4H-SiC, pair made of C on the Si site and a Mg atom occupying a Si lattice site (CSi–MgSi), 4H polytype, charge -1, spin 1/2, on the quasi-cubic site of Si and the quasi-cubic site of Si, about C1 symmetry, nucleus: C with 1 C at 1.57 Å, 2 Si at 1.92 to 1.93 Å and 1 Mg at 2.26 Å, with the most spin | DD-PBE0 on HSE06 geometries | isotropic ¹³C hyperfine coupling constant 62.1 MHz | b(¹³C) (where A∥ = a + 2b) 55.5 MHz | N↑ − N↓ in the atom's Voronoi cell 0.579 electrons
C (space group Fd-3m), W on C's site, charge +1, spin 1/2, about D2d symmetry, nucleus: C with 4 C at 1.53 to 1.55 Å, 4.38 Å from the atom with the most spin, mean of 8 alike | PBEsol on HSE06 geometries | isotropic ¹³C hyperfine coupling constant 1.68 MHz | b(¹³C) (where A∥ = a + 2b) 0.24 MHz | N↑ − N↓ in the atom's Voronoi cell 0.001 electrons